Computed values

Formula & Symmetry & System & Functional & Electron work function [eV] \\
\hline
MnPt2 (114) surface & I41/amd, tetragonal & - & DFT (r2SCAN) & 4.89 \\
ZrTiAs2 & P63mc & (10-10) surface & DFT (r2SCAN) & 4.21 \\
DyTl (111) surface & Pm-3m, cubic & - & DFT (r2SCAN) & 3.66 \\
Al2Ti7O15 & C2/m & (001) surface & DFT (r2SCAN) & 3.62 \\